DFT results

compound  case  method  remark  result
gas-phase reaction BMe3(thf) → BMe3 + THF  thf: tetrahydrofuran  ωB97M(2)//PBE0-D3(BJ)  this method missed its lab check  bond dissociation enthalpy at 298 K 34.9 kJ/mol
gas-phase reaction AuCl(CO) → AuCl + CO  -  PBE0-D3(BJ)  this method missed its lab check  bond dissociation enthalpy at 298 K 231.6 kJ/mol; reaction entropy at 298 K and 1 bar 152 J/(mol K)
gas-phase reaction InMe2(SiCl3) → InMe2 + SiCl3  -  ωB97M(2)//PBE0-D3(BJ)  not checked against measurements  bond dissociation enthalpy at 298 K 276.7 kJ/mol
gas-phase reaction BMe(NH2)2 → B(NH2)2 + Me  -  CCSD(T)//PBE0-D3(BJ)  not checked against measurements  bond dissociation enthalpy at 298 K 435.6 kJ/mol
gas-phase reaction Pt(dmap)2 → Pt(dmap) + dmap  dmap: 1-dimethylamino-2-propoxo  ωB97M(2)//PBE0-D3(BJ)  not checked against measurements; far from the other functionals  bond dissociation enthalpy at 298 K 552.0 kJ/mol
the gas-phase reaction SiF3(OSiMe3) → SiF3 + OSiMe3  -  ωB97M-V//PBE0-D3(BJ)  not checked against measurements  bond dissociation enthalpy at 298 K 610.3 kJ/mol; Gibbs energy of reaction at 298 K and 1 bar 558 kJ/mol; Gibbs energy of reaction at 500 K and 1 bar 521 kJ/mol; Gibbs energy of reaction at 700 K and 1 bar 483 kJ/mol
gas-phase reaction SbCl3(C2H4) → SbCl3 + C2H4  -  r2SCAN-D4//PBE0-D3(BJ)  not checked against measurements; a ligand is only loosely held  bond dissociation enthalpy at 298 K 14.0 kJ/mol
gas-phase reaction Sr(allyl)2 → Sr(allyl) + allyl  -  r2SCAN-D4//PBE0-D3(BJ)  not checked against measurements  bond dissociation enthalpy at 298 K 221.5 kJ/mol
gas-phase reaction Ru(C6H6)(dmbd) → Ru(C6H6) + dmbd  dmbd: 2,3-dimethylbutadiene  r2SCAN-D4//PBE0-D3(BJ)  not checked against measurements  bond dissociation enthalpy at 298 K 361.5 kJ/mol
the gas-phase reaction CoCl2(thf) → CoCl2 + THF  thf: tetrahydrofuran  CCSD(T)//PBE0-D3(BJ)  -  bond dissociation enthalpy at 298 K 101.3 kJ/mol
gas-phase reaction LaMe3 → LaMe2 + Me  -  ωB97M(2)//PBE0-D3(BJ)  not checked against measurements  bond dissociation enthalpy at 298 K 256.3 kJ/mol
gas-phase reaction SbMe2Et → SbMe2 + Et  -  ωB97M-V//PBE0-D3(BJ)  -  bond dissociation enthalpy at 298 K 232.4 kJ/mol; Gibbs energy of reaction at 298 K and 1 bar 179 kJ/mol; Gibbs energy of reaction at 500 K and 1 bar 142 kJ/mol; Gibbs energy of reaction at 700 K and 1 bar 105 kJ/mol
gas-phase reaction SiF3(OH) → SiF2(OH) + F  -  PBE0-D3(BJ)  -  bond dissociation enthalpy at 298 K 655.5 kJ/mol; reaction entropy at 298 K and 1 bar 151 J/(mol K)
gas-phase reaction GaMeCl2 → GaCl2 + Me  -  PBE0-D3(BJ)  not checked against measurements  bond dissociation enthalpy at 298 K 306.2 kJ/mol; reaction entropy at 298 K and 1 bar 147 J/(mol K)
gas-phase reaction ZrF4(PH3) → ZrF4 + PH3  -  PBE0-D3(BJ)  not checked against measurements  bond dissociation enthalpy at 298 K 37.4 kJ/mol; reaction entropy at 298 K and 1 bar 122 J/(mol K)
the gas-phase reaction SiMe3(SiCl3) → SiMe3 + SiCl3  -  r2SCAN-D4//PBE0-D3(BJ)  -  bond dissociation enthalpy at 298 K 318.8 kJ/mol
gas-phase reaction WO2(OH)2 → WO2(OH) + OH  -  ωB97M-V//PBE0-D3(BJ)  not checked against measurements  bond dissociation enthalpy at 298 K 487.0 kJ/mol; Gibbs energy of reaction at 298 K and 1 bar 437 kJ/mol; Gibbs energy of reaction at 500 K and 1 bar 403 kJ/mol; Gibbs energy of reaction at 700 K and 1 bar 370 kJ/mol
gas-phase reaction Ru(acac)3 → Ru(acac)2 + acac  acac: acetylacetonato  ωB97M-V//PBE0-D3(BJ)  not checked against measurements  bond dissociation enthalpy at 298 K 312.2 kJ/mol; Gibbs energy of reaction at 298 K and 1 bar 246 kJ/mol; Gibbs energy of reaction at 500 K and 1 bar 198 kJ/mol; Gibbs energy of reaction at 700 K and 1 bar 151 kJ/mol
gas-phase reaction InF3(PMe3) → InF3 + PMe3  -  r2SCAN-D4//PBE0-D3(BJ)  this method missed its lab check  bond dissociation enthalpy at 298 K 158.6 kJ/mol
gas-phase reaction AsMe2(NEt2) → AsMe2 + NEt2  -  ωB97M-V//PBE0-D3(BJ)  not checked against measurements  bond dissociation enthalpy at 298 K 230.1 kJ/mol; Gibbs energy of reaction at 298 K and 1 bar 173 kJ/mol; Gibbs energy of reaction at 500 K and 1 bar 133 kJ/mol; Gibbs energy of reaction at 700 K and 1 bar 95 kJ/mol
gas-phase reaction TiCp(NEt2)3 → TiCp(NEt2)2 + NEt2  -  ωB97M-V//PBE0-D3(BJ)  not checked against measurements  bond dissociation enthalpy at 298 K 246.7 kJ/mol; Gibbs energy of reaction at 298 K and 1 bar 177 kJ/mol; Gibbs energy of reaction at 500 K and 1 bar 131 kJ/mol; Gibbs energy of reaction at 700 K and 1 bar 87 kJ/mol
gas-phase reaction W(NtBu)2(OH)2 → W(NtBu)2(OH) + OH  -  PBE0-D3(BJ)  not checked against measurements  bond dissociation enthalpy at 298 K 461.8 kJ/mol; reaction entropy at 298 K and 1 bar 177 J/(mol K)
gas-phase reaction LaCp2(SiMe3) → LaCp2 + SiMe3  -  r2SCAN-D4//PBE0-D3(BJ)  not checked against measurements  bond dissociation enthalpy at 298 K 202.9 kJ/mol
gas-phase reaction AsMe2(nPr) → AsMe2 + nPr  -  ωB97M(2)//PBE0-D3(BJ)  -  bond dissociation enthalpy at 298 K 271.2 kJ/mol
gas-phase reaction InBr3(NHMe2) → InBr3 + HNMe2  -  ωB97M-V//PBE0-D3(BJ)  this method missed its lab check  bond dissociation enthalpy at 298 K 137.7 kJ/mol; Gibbs energy of reaction at 298 K and 1 bar 89 kJ/mol; Gibbs energy of reaction at 500 K and 1 bar 54 kJ/mol; Gibbs energy of reaction at 700 K and 1 bar 20 kJ/mol
gas-phase reaction V(NHMe)4 → V(NHMe)3 + NHMe  -  r2SCAN-D4//PBE0-D3(BJ)  not checked against measurements  bond dissociation enthalpy at 298 K 315.4 kJ/mol
gas-phase reaction CuCp(CNMe) → CuCp + CNMe  CNMe: methyl isocyanide  ωB97M-V//PBE0-D3(BJ)  this method missed its lab check; unsure, as CCSD(T) disagrees  bond dissociation enthalpy at 298 K 194.9 kJ/mol; Gibbs energy of reaction at 298 K and 1 bar 156 kJ/mol; Gibbs energy of reaction at 500 K and 1 bar 127 kJ/mol; Gibbs energy of reaction at 700 K and 1 bar 98 kJ/mol
the gas-phase reaction Ir(iPr-amd)(C2H4)2 → Ir(iPr-amd)(C2H4) + C2H4  iPr-amd: N,N'-diisopropylacetamidinato  r2SCAN-D4//PBE0-D3(BJ)  not checked against measurements  bond dissociation enthalpy at 298 K 208.6 kJ/mol
gas-phase reaction YCl2(OiPr) → YCl2 + OiPr  -  PBE0-D3(BJ)  not checked against measurements  bond dissociation enthalpy at 298 K 478.2 kJ/mol; reaction entropy at 298 K and 1 bar 158 J/(mol K)
gas-phase reaction Hf(CH2Ph)(NMe2)3 → Hf(NMe2)3 + CH2Ph  -  ωB97M(2)//PBE0-D3(BJ)  not checked against measurements  bond dissociation enthalpy at 298 K 310.2 kJ/mol
the gas-phase reaction Si(NMe2)3(OSiMe3) → Si(NMe2)3 + OSiMe3  -  ωB97M(2)//PBE0-D3(BJ)  not checked against measurements  bond dissociation enthalpy at 298 K 591.0 kJ/mol
gas-phase reaction Be(NMe2)2 → Be(NMe2) + NMe2  -  ωB97M-V//PBE0-D3(BJ)  not checked against measurements  bond dissociation enthalpy at 298 K 435.5 kJ/mol; Gibbs energy of reaction at 298 K and 1 bar 380 kJ/mol; Gibbs energy of reaction at 500 K and 1 bar 340 kJ/mol; Gibbs energy of reaction at 700 K and 1 bar 301 kJ/mol